Calculations on the etch step (*O)SiF3 + Cl2(g) → *OCl + SiClF3(g) (Cl2 breaking the last Si-O back bond; once the site has reacted with 2 HF) on amorphous SiO2 with a surface OH density of 4.1 nm⁻² (at the silicon atom originally bound to fluorine at 1.56, 1.57 and 1.57 Å and to oxygen at 1.60 Å, with the 1.60 Å bond being cleaved, 1.45 nm² slab model) with r²SCAN+rVV10 (remark: not checked against measurements; one patch of a glass that a learned potential made; one site of one small amorphous model; the surface is metastable, as it has a lower form) yield an E_ads of the reactant (negative if bound) of -0.30 eV, a reaction energy from separated reactants to separated products of 1.51 eV, a reaction energy from separated reactants to separated products at the most favorable site found of 1.44 eV, a ΔE (separated reactants → adsorbed products) of 1.26 eV and an energy required to desorb the volatile reaction product of 0.26 eV.